DFT results

Crystal & Space group & System & Method & Average electron effective mass [mₑ] \\
\hline
AlB$_3$N$_4$ & No. 44 & at 3 gigapascals & GFN1-xTB (tight binding) & 0.75 \\